bare a-HfO₂, reaction Hf* + HCOOH(g) → Hf(HCOO)* + H* (on O) at a top Hf atom (originally bonded to 5 O), lateral cell area of 1.19 nm²
functional: RPBE//r2SCAN+rVV10
remark: not checked against measurements; one patch of a glass that a learned potential made
reaction energy of the ligand's uptake: -1.60 eV

amorphous mixed oxide of indium, gallium and zinc in the atomic proportions 4:2:3, O atom (bonded to 2 In, 1 Ga and 1 Zn; 2.93 Å from the defect) at an O vacancy holding two H (charge 0; as two H on metals; the missing O was bonded to 3 In; nearest metals In at 1.9 Å, In at 2.2 Å, In at 2.3 Å, Zn at 2.9 Å and Zn at 3.2 Å)
functional: HSE06 on r2SCAN geometries
remark: such values missed their lab check; a learned potential made the glass
quadrupole coupling C_Q of ¹⁷O: 2.62 MHz

methylated amorphous SiO₂ as a model for SiOCH, with 2.8 Si–CH₃ nm⁻² and 1.4 OH nm⁻², reaction O-[C5H15N2Si]* + Ru(EtCp)2 → O-Ru(EtCp)* + [C5H15N2Si]EtCp (Ru(EtCp)2 = bis(ethylcyclopentadienyl)ruthenium) at a full inhibitor layer of tris(dimethylamino)(methyl)silane (bound by SiMe(NMe2)3 + H* → SiC5H15N2* + C2H7N; 0.7 per nm²), lateral cell area: 1.45 nm²
functional: r2SCAN+rVV10
remark: not checked against measurements; from a constrained structure, not a true saddle; one patch of a glass that a learned potential made; the slab may have a lower form
transition-state energy (relative to the separated reactants): 3.51 eV
activation barrier (from the adsorbed state): 4.22 eV

TiN(100) (clean surface), reaction Mo(PhEt)2 → C16H19Mo* + H* (by C-H scission, on the surface's metal atoms; Mo(PhEt)2 = bis(ethylbenzene)molybdenum) at a full inhibitor layer of butanal (bound by butanal → C4H7O* + ½ H2; 5.6 per nm²), less one molecule per cell,, lateral cell area: 1.78 nm²
functional: r2SCAN+rVV10
remark: not checked against measurements; from a constrained structure, not a true saddle
transition-state energy (relative to the separated reactants): 1.58 eV
activation barrier (from the adsorbed state): 2.51 eV
shift of the transition-state energy by the inhibitor (inhibited less uninhibited surface, each at its best site): 1.65 eV